Computed values

r2SCAN gives PtRh2 (No. 62) a density of states within about 0.4 eV of the Fermi level of 1.499 states/eV per atom. rev-vdW-DF2 predicts that a neutral tellurium vacancy (V_Te) (site 2 of 2) in Pt5S5Se3Te2 (No. 156) (45-atom simulation cell) has a density of states within about 0.4 eV of the Fermi level of 0.281 states/eV per atom. PBEsol predicts that Sn3Pd2Ca2Ge (No. 8) has a density of states within about 0.4 eV of the Fermi level of 0.361 states/eV per atom and an energy of mixing from CaPdSn2 and CaPdGe2 in the Cmcm structure of 10.72 meV/atom. r2SCAN gives a molybdenum substitutional on vanadium (Mo_V) in V2ZrB2 (No. 139) (sublattice concentration 1/10) a density of states within about 0.4 eV of the Fermi level of 0.443 states/eV per atom. HSE12 gives an indium substitutional on tin (In_Sn) in SnPd4Ca2Si3 (No. 115) (sublattice concentration 1/4) a density of states within about 0.4 eV of the Fermi level of 0.342 states/eV per atom. PBEsol gives a copper substitutional on platinum (Cu_Pt) in Zn4Pt2La3 (No. 12) (sublattice concentration 1/6) a density of states within about 0.4 eV of the Fermi level of 0.718 states/eV per atom. HSE06 gives CuMoTiZr (No. 216) a density of states within about 0.4 eV of the Fermi level of 0.612 states/eV per atom. PBEsol predicts that a selenium substitutional on sulfur (Se_S) (next to 2 Nb and 1 Ta) in a sheet of Nb2TaHfS8 (sublattice concentration 1/24) has a density of states within about 0.4 eV of the Fermi level of 0.363 states/eV per atom. OFR2 predicts that ZnPt4La (No. 65) has a density of states within about 0.4 eV of the Fermi level of 0.424 states/eV per atom. LDA predicts that a cadmium substitutional on aluminum (Cd_Al) (13-fold site) in Al16Ir7Ti6 (No. 225) (sublattice concentration 1/16) (remark: doubtful) has a density of states within about 0.4 eV of the Fermi level of 0.594 states/eV per atom. r²SCAN+rVV10 predicts that a cobalt substitutional on nickel (Co_Ni) (8-fold site) in Ni3Sb2As2 (No. 14) (sublattice concentration 1/12) has a density of states within about 0.4 eV of the Fermi level of 0.484 states/eV per atom. r2SCAN gives a gallium substitutional on tantalum (Ga_Ta) in L12 Co3Ta (No. 221) (sublattice concentration 1/8) a density of states within about 0.4 eV of the Fermi level of 0.909 states/eV per atom. rev-vdW-DF2 gives Mo4W3Ta4 (No. 12) a density of states within about 0.4 eV of the Fermi level of 0.546 states/eV per atom. vdW-DF-cx gives a neutral P vacancy in Ba5SbP2 (Fmmm) (32-atom cell) a density of states within about 0.4 eV of the Fermi level of 0.641 states/eV per atom. PBEsol predicts that a sulfur substitutional on nitrogen (S_N) (next to 1 Hf and 5 Zr) in Zr3HfN2 (No. 38) (sublattice concentration 1/8) has a density of states within about 0.4 eV of the Fermi level of 0.472 states/eV per atom. vdW-DF3-opt1 predicts that Pt substituting for V in V (Im-3m) (12.5% Pt) has a density of states within about 0.4 eV of the Fermi level of 1.125 states/eV per atom.